Relaxed structures from a DFT study of interstitial H near the interface of Al2O3 on Si(001)

They can include metastable forms and reference structures, such as a clean host or a free molecule. Learned potentials proposed many of the starting structures, and made any amorphous part.

A periodic cell (Al108H9O186Si208, charge -1), relaxed in HSE06:
511
Lattice="10.8885 10.8885 0 -10.8885 10.8885 0 0.0498 0.3116 31.9149" pbc="T T T"
O 1.426 4.23 0.081
O -6.864 7.093 0.124
O 4.025 7.093 0.125
O 1.423 15.116 0.082
Si 0.222 5.292 0.542
Si -5.79 5.924 0.537
Si 5.1 5.924 0.538
Si -4.884 10.426 0.508
Si 6.005 10.425 0.506
Si 0.221 16.179 0.543
Si -2.517 2.585 0.551
Si -2.515 13.474 0.552
Si -0.192 0.46 0.682
Si 2.546 3.184 0.72
Si -7.861 8.248 0.727
Si 3.028 8.248 0.725
Si -3.155 8.772 0.663
Si 7.733 8.77 0.662
Si -0.191 11.35 0.682
Si 2.543 14.072 0.722
Si -4.094 6.979 1.847
Si 1.373 6.959 1.816
Si 6.795 6.979 1.848
Si -4.013 12.227 1.842
Si 6.874 12.226 1.84
Si 1.372 17.846 1.816
Si -1.335 4.171 1.889
Si -1.393 9.714 1.891
Si 9.494 9.711 1.889
Si -1.336 15.059 1.892
Si 1.422 1.552 1.983
Si 4.102 4.342 1.984
Si -6.584 9.672 2.004
Si 4.304 9.672 2.003
Si 1.42 12.441 1.987
Si 4.101 15.23 1.983
Si -2.693 5.6 3.174
Si 0.034 8.324 3.181
Si -8.046 11.043 3.245
Si 2.843 11.043 3.245
Si -5.369 13.73 3.155
Si 5.518 13.73 3.153
Si -2.694 16.487 3.177
Si 0.033 19.211 3.182
Si 0.001 2.865 3.335
Si 2.707 5.662 3.316
Si -0.002 13.753 3.34
Si 2.705 16.549 3.318
Si -5.35 8.272 3.382
Si 5.538 8.271 3.381
Si -2.68 11.035 3.358
Si 8.208 11.032 3.356
Si -4.035 4.22 4.547
Si 1.383 4.253 4.649
Si -1.331 6.967 4.565
Si -9.467 9.676 4.559
Si 1.421 9.676 4.56
Si -6.729 12.431 4.602
Si 4.159 12.431 4.601
Si -4.034 15.107 4.552
Si -1.332 17.853 4.567
Si -1.323 1.506 4.69
Si -6.784 6.962 4.679
Si 4.105 6.961 4.68
Si -4.006 9.648 4.71
Si 6.882 9.646 4.708
Si -1.325 12.396 4.699
Si 1.382 15.141 4.652
Si 0.076 0.132 5.968
Si -2.694 2.899 5.981
Si 2.776 2.881 5.97
Si -5.393 5.566 5.954
Si 0.024 5.623 5.975
Si 5.495 5.565 5.957
Si -8.137 8.342 5.99
Si -2.638 8.292 6.019
Si 2.752 8.342 5.989
Si 0.077 11.019 5.973
Si -5.394 11.056 5.995
Si 5.493 11.054 5.992
Si -2.696 13.788 5.994
Si 2.775 13.768 5.972
Si 0.022 16.511 5.981
Si -2.64 19.178 6.02
Si 1.42 1.505 7.331
Si 4.139 4.23 7.33
Si -1.324 4.251 7.335
Si -4.035 6.928 7.335
Si 6.854 6.924 7.339
Si 1.403 6.971 7.344
Si -6.769 9.692 7.346
Si -1.274 9.674 7.346
Si 4.12 9.69 7.345
Si 9.614 9.675 7.341
Si 1.42 12.393 7.336
Si 6.858 12.415 7.35
Si -1.324 15.141 7.349
Si 4.139 15.121 7.326
Si 1.402 17.861 7.345
Si -4.035 12.414 7.362
Si 0.042 2.871 8.683
Si -2.67 5.594 8.71
Si 2.787 5.598 8.684
Si -5.392 8.316 8.688
Si 0.066 8.331 8.716
Si 5.493 8.311 8.688
Si -8.124 11.04 8.712
Si -2.641 11.043 8.697
Si 2.765 11.035 8.714
Si 8.245 11.043 8.688
Si -5.403 13.78 8.708
Si 0.043 13.756 8.693
Si 5.491 13.779 8.694
Si -2.673 16.484 8.724
Si 2.787 16.487 8.684
Si 0.064 19.225 8.714
Si 1.413 4.236 10.027
Si -1.311 6.979 10.044
Si -4.01 9.675 10.04
Si 6.88 9.674 10.033
Si -6.757 12.402 10.04
Si 4.142 12.405 10.028
Si 1.416 15.126 10.031
Si -1.309 17.881 10.049
Si -1.305 1.514 10.082
Si -4.029 4.236 10.063
Si -6.741 6.95 10.063
Si 4.149 6.943 10.068
Si -9.48 9.685 10.092
Si 1.407 9.682 10.096
Si -1.305 12.402 10.096
Si -4.026 15.116 10.079
Si -2.699 2.865 11.435
Si 2.756 2.857 11.384
Si -5.339 5.62 11.438
Si 0.061 5.622 11.37
Si -8.11 8.306 11.42
Si -2.658 8.319 11.428
Si 2.776 8.297 11.421
Si 8.222 8.33 11.436
Si -5.342 11.087 11.369
Si 5.533 11.067 11.363
Si 2.771 13.74 11.375
Si -5.341 16.503 11.448
Si 0.054 16.511 11.364
Si 0.043 0.15 11.474
Si 0.045 11.031 11.483
Si -2.694 13.751 11.459
Si -1.334 4.298 12.7
Si -6.682 9.699 12.663
Si 4.196 9.687 12.673
Si -6.72 15.068 12.696
Si 4.177 15.076 12.686
Si -1.326 15.193 12.706
Si 1.42 1.527 12.81
Si 1.399 6.939 12.787
Si -3.97 6.974 12.847
Si -1.346 9.66 12.845
Si 9.534 9.692 12.844
Si 1.453 12.403 12.797
Si 6.841 12.38 12.828
Si 1.397 17.831 12.772
Si -4.032 12.379 12.858
Si -3.969 17.864 12.854
Si 2.842 5.529 14.009
Si 0.033 13.855 14.008
Si 2.848 16.426 14.003
Si -0.035 2.949 14.055
Si -5.342 8.437 14.101
Si 5.534 8.421 14.101
Si -8.004 11.002 14.057
Si 2.874 10.983 14.066
Si -2.593 5.581 14.221
Si 0.024 8.289 14.175
Si -5.42 13.773 14.169
Si 5.461 13.76 14.162
Si -2.592 16.479 14.219
Si 0.007 19.176 14.157
Si -2.707 11.003 14.254
Si 8.159 11.042 14.269
H -2.642 13.676 14.562
Si -6.712 6.981 15.251
Si 4.169 6.969 15.274
Si -9.424 9.676 15.346
Si 1.475 15.099 15.346
Si 1.456 4.197 15.357
Si 1.444 9.706 15.395
Si -1.515 12.712 15.358
Si -1.38 1.659 15.512
Si -6.768 12.381 15.55
Si 4.098 12.38 15.547
Si -3.986 15.066 15.513
Si 6.852 15.091 15.518
Si -1.272 6.952 15.679
Si -4.097 9.693 15.707
Si 6.773 9.692 15.705
Si -1.279 17.85 15.669
Si 0.389 11.552 16.335
Si -10.406 11.495 16.386
Si 2.131 13.17 16.536
Si -5.175 5.908 16.634
Si 5.731 5.882 16.625
Si 2.681 8.144 16.608
Si -8.718 13.178 16.554
Si 2.689 19.025 16.606
Si 0.529 16.703 16.738
Si 0.533 5.809 16.757
Si -2.905 8.108 17.024
Si 7.965 13.621 17.035
Si -2.909 18.998 17.019
O 1.582 7.02 17.149
Si -5.271 11.336 17.089
Si 5.6 11.337 17.074
Si -2.898 13.639 17.098
O 1.582 17.914 17.136
O -4.023 6.912 17.286
O -4.025 17.808 17.285
O -3.914 12.281 17.535
O 6.974 12.282 17.498
H 4.932 5.366 17.759
O -7.3 8.716 17.8
O 3.589 8.718 17.801
H -10.716 11.202 17.815
H 0.175 11.278 17.799
H 4.934 16.235 17.755
O 2.183 2.357 18.22
O 0.452 5.045 18.209
O 2.151 13.267 18.202
O 0.44 15.949 18.196
O -2.373 8.752 18.402
O 8.522 8.765 18.387
O -2.596 3.349 18.467
O -2.612 14.209 18.558
O -5.692 11.264 18.723
O 5.209 11.274 18.716
Al 1.078 3.622 19.242
Al 1.582 11.736 19.225
Al 1.051 14.516 19.228
O -9.401 10.034 19.295
O 1.475 10.024 19.297
Al -9.27 11.742 19.276
Al -3.86 11.788 19.407
Al 7.024 11.78 19.396
Al -7.168 8.269 19.456
Al 3.716 8.268 19.454
O 2.513 4.661 19.609
O -5.469 7.607 19.625
O 5.413 7.604 19.636
O -2.107 11.491 19.625
O 8.783 11.499 19.602
O 2.482 15.556 19.616
O 0.353 2.049 19.687
O 0.34 12.945 19.693
Al 1.147 16.933 19.747
Al 1.162 6.039 19.752
O 5.395 15.59 19.831
O -2.978 5.607 19.864
Al -2.248 9.637 19.935
Al 8.646 9.634 19.926
O -5.454 15.572 19.852
O -2.972 16.497 19.882
Al -4.64 6.147 20.049
O 2.24 7.469 20.009
O 2.237 18.362 20
Al -3.246 3.771 20.136
O -0.202 7.191 20.101
Al -4.629 17.041 20.05
O -0.203 18.095 20.103
Al -3.286 14.662 20.187
O -3.988 10.17 20.322
O 6.913 10.169 20.311
O 6.583 13.189 20.305
Al 0.846 8.773 20.358
Al -6.433 11.102 20.406
Al 4.428 11.114 20.385
O -4.321 13.164 20.353
Al 0.85 19.667 20.356
O -7.981 11.945 20.494
O 2.881 11.951 20.46
Al -1.052 1.596 20.623
Al 3.915 4.416 20.59
O 0.293 4.662 20.579
Al -1.06 12.495 20.633
Al 3.89 15.31 20.583
O 0.251 15.565 20.562
Al -1.777 6.632 20.699
O -6.607 9.409 20.691
O 4.28 9.42 20.677
Al -1.768 17.513 20.711
O -0.732 9.607 20.823
O -0.725 20.513 20.811
Al -4.871 8.722 20.967
Al 6.012 8.737 20.955
O -2.822 8.101 21.088
O -2.813 18.992 21.082
O -1.817 3.128 21.155
O -1.825 14.016 21.196
O 4.122 13.911 21.63
O -6.755 13.916 21.651
O -4.775 6.594 21.8
O 6.124 6.585 21.807
O -5.678 11.61 21.943
O 5.228 11.619 21.898
O -0.28 0.924 22.044
O 3.417 5.484 22.02
Al 2.788 12.782 22.024
O 3.409 16.374 22.021
Al -0.455 4.435 22.138
O 1.37 9.191 22.12
O -0.288 11.81 22.05
Al -8.064 12.77 22.06
Al -5.041 13.373 22.088
Al 5.849 13.383 22.051
O -3.961 14.928 22.077
O 6.932 14.936 22.054
Al -0.462 15.308 22.137
O 1.37 20.083 22.117
O -1.802 5.689 22.227
O -1.804 16.579 22.246
O 1.541 3.091 22.399
O 1.517 13.999 22.379
Al -0.245 10.026 22.52
Al -0.247 20.917 22.518
O -4.682 9.128 22.739
O 6.208 9.134 22.724
Al 4.666 6.455 22.76
Al 4.658 17.345 22.758
Al -2.682 8.433 22.887
Al 8.202 8.437 22.88
Al -4.23 10.919 22.916
Al 6.662 10.927 22.891
O -3.532 12.546 22.941
O 7.362 12.552 22.9
Al -2.563 3.113 22.959
Al 2.179 4.628 22.98
Al -2.563 13.994 22.988
Al 2.168 15.522 22.98
Al -3.666 5.567 23.095
O 0.724 5.59 23.057
Al -3.66 16.458 23.101
O 0.715 16.48 23.051
O -0.895 8.294 23.193
O -0.898 19.187 23.185
O -6.909 7.955 23.262
O 3.987 7.954 23.258
O -2.55 10.202 23.262
O 8.339 10.207 23.256
O -8.715 11.75 23.324
O 2.165 11.771 23.311
O -0.817 3.164 23.431
Al 2.428 8.748 23.406
Al -8.468 8.751 23.408
Al 0.435 1.806 23.495
Al 0.426 12.689 23.505
O -0.817 14.05 23.459
Al 0.021 6.979 23.944
Al 0.01 17.867 23.937
O -3.233 7.139 23.959
O -5.602 13.613 23.985
O 5.295 13.618 23.965
O -5.399 16.454 24.005
O 5.487 16.452 23.995
O -3.236 18.038 23.96
O -0.142 10.807 24.249
O -0.143 21.699 24.244
O -2.924 4.345 24.303
Al -5.912 9.162 24.278
Al 4.982 9.172 24.266
O -2.929 15.235 24.317
O 2.982 15.027 24.446
O 2.987 4.143 24.454
O -5.17 10.811 24.505
O 5.726 10.822 24.48
O 1.473 7.821 24.576
O 1.462 18.708 24.57
O -7.702 9.726 24.738
O 3.198 9.745 24.71
Al -6.135 15.089 24.716
Al 4.75 15.085 24.704
Al -1.756 10.464 24.838
Al 9.132 10.468 24.834
Al -8.755 11.316 25.078
Al 2.144 11.318 25.067
Al -5.813 12.298 25.095
Al 5.082 12.306 25.078
O 1.046 2.048 25.283
O 1.05 12.929 25.29
O -0.616 6.141 25.358
O -0.618 17.032 25.359
Al -2.008 5.058 25.586
Al -3.488 7.672 25.645
Al 7.4 7.679 25.644
O -5.176 8.281 25.648
O 5.712 8.295 25.645
Al -2.008 15.95 25.593
O -2.329 9.03 25.704
O 8.56 9.036 25.703
O -7.446 12.44 25.68
O 3.451 12.444 25.668
Al 2.336 3.128 25.848
Al 2.338 14.013 25.845
Al 2.007 8.432 26.194
O -2.348 11.469 26.192
O 8.544 11.474 26.188
Al 2.011 19.328 26.183
O -3.151 6.096 26.443
O -9.453 10.219 26.441
O 1.449 10.214 26.438
O -3.152 16.992 26.443
O -6.375 15.226 26.492
O 4.513 15.225 26.482
O 1.86 4.875 26.623
O -5.017 12.884 26.575
O 5.875 12.886 26.564
O 1.86 15.762 26.622
O -1.014 4.218 26.81
O 3.476 7.43 26.756
O -1.013 15.111 26.815
O 3.476 18.317 26.755
Al 0.282 5.743 26.922
Al 0.284 16.637 26.92
Al 3.422 5.698 27.066
Al 3.423 16.586 27.062
O 0.806 7.515 27.181
Al -3.534 12.246 27.189
Al 7.356 12.248 27.184
O 0.808 18.409 27.176
Al -5.69 8.108 27.421
Al 5.2 8.112 27.419
Al -2.656 9.751 27.357
Al 8.233 9.753 27.356
O -3.636 8.285 27.676
O 7.251 8.288 27.674
Al 0.422 10.859 27.744
Al -6.145 13.75 27.693
Al 4.746 13.749 27.684
O -8.113 13.754 27.715
O 2.778 13.751 27.708
Al -10.472 10.859 27.751
O -0.944 9.725 27.944
O -0.948 20.614 27.95
Al -1.215 2.978 27.995
Al -1.213 13.867 27.995
Al -3.263 6.588 28.166
O -3.827 10.879 28.232
O 7.061 10.882 28.227
O -2.922 13.532 28.174
O 7.965 13.532 28.172
Al -3.263 17.479 28.166
O -0.267 1.522 28.331
O -5.226 6.536 28.258
O 5.663 6.539 28.259
O -0.264 12.41 28.328
O -6.189 9.419 28.387
O 4.699 9.421 28.388
O -1.449 6.895 28.539
Al -0.242 8.137 28.476
O -1.449 17.787 28.538
Al -0.239 19.026 28.473
O 0.508 5.235 28.686
O 0.511 16.13 28.684
Al 1.912 4.202 28.78
O 3.336 5.269 28.838
O -6.443 12.24 28.799
O 4.449 12.24 28.793
Al 1.912 15.091 28.771
O 3.337 16.155 28.833
O -9.083 10.953 28.939
O 1.808 10.953 28.936
Al 2.72 12.437 28.949
Al -8.172 12.436 28.953
O -5.268 14.665 28.964
O 5.621 14.664 28.958
Al -5.424 10.745 29.136
Al 5.466 10.746 29.134
O -2.918 5.225 29.288
O -2.917 16.115 29.286
Al 5.015 5.399 29.419
Al 5.014 16.284 29.417
Al -3.584 14.527 29.534
Al 7.304 14.524 29.532
Al -1.069 5.414 29.623
Al -1.067 16.304 29.621
O -0.988 3.513 29.678
O -0.983 14.403 29.677
O 1.651 2.722 29.85
O 1.655 13.612 29.845
O 0.562 8.613 29.871
O 0.565 19.5 29.868
Al -0.018 2.091 30.17
Al -0.014 12.981 30.168
Al -9.482 9.956 30.381
Al 1.407 9.958 30.38
O -5.175 10.903 30.853
O 5.715 10.904 30.851
O -10.476 11.345 31.038
O 0.417 11.348 31.038
O -5.366 16.459 31.037
O 5.519 16.456 31.036
O -0.597 6.006 31.177
H -2.681 8.707 31.197
H 8.207 8.704 31.195
O -3.343 14.06 31.159
O 7.543 14.057 31.158
O -0.599 16.894 31.178
O -8.283 9.61 31.518
O 2.608 9.609 31.514
H -7.502 13.749 31.547
H 3.381 13.744 31.548
O -1.094 2.002 31.887
O -1.093 12.892 31.887
